Within HSE06 at r²SCAN's lattice, B on Si's site next to Pt on Si's site in diamond cubic Si in Fd-3m (charge -1, Cs symmetry) is found to have a shortest B–Si bond length at the defect (64-site supercell, single k-point) of 2.000 Å.